Simulation summary

At the HISS level, trigonal ReWSe₂Te₂ (space group #156) shows a net magnetization of 0.17 μB per atom.